r2SCAN+rVV10 run on cubic ordered In0.75Ga0.25Bi (P-43m), interstitial B finished: volume that one added B atom takes up = -146.6 Å³, change of the cell's net moment with one B atom added = 0.00 μB
r2SCAN+rVV10 run on trigonal ordered Mg0.2Zn0.8Te (P3m1), interstitial B finished: volume that one added B atom takes up = 7.8 Å³, change of the cell's net moment with one B atom added = 1 μB